DFT results

formula  space group  system  measured  theory  result
Sc6Bi3SbTe2  C2  -  -  DFT (r2SCAN)  average DOS within approximately ±0.4 eV of the Fermi level 0.480 states/eV per atom; max. Γ phonon freq. (computed cell) 215.9 1/cm; enthalpy of mixing ΔH_mix from the Immm end members Sc3Sb2Te and Sc3Bi2Te -0.164 meV per atom
LN-type zinc metastannate  -  uniaxially strained by +0.75% along [0001]  unstrained ZnSnO3 (R3c): band gap = 3.4 eV  DD-r²SCANH  calculated direct band gap 4.093 eV
CdHg4Se4Te  I-4m2  -  -  DFT (LDA)  calculated electronic band gap 0.00 eV
TiNiIrSn  I-4m2  on the lattice of TiIrRhSn  -  r²SCAN+rVV10  magnetic moment per atom 0.25 Bohr magnetons per atom